First-principles data

| formula | case | theory | remark | phonon frequency f_50 at 50% of the accumulated κ_ph [THz] | phonon mean free path (MFP) at which cumulative κ reaches 50% of the total [nm] |
|---|---|---|---|---|---|
| 4H-SiC | Cl_C, 4H, hexagonal carbon site, +3 charge state, defect density 1e20 cm⁻³, electron-phonon scattering neglected, relaxation time approximation at 300 K | HSE06 (partly with r2SCAN force constants) + T-matrix and Boltzmann transport | the same calculation in r2SCAN missed its lab check on dopants that give free carriers; the defect's scattering is probably a little low; from a small supercell, whose images affect the defect strongly | 3.0 | 1500 |